DFT-r2SCAN run on rocksalt DySe finished: mean atomic volume = 23.5 Å^3/atom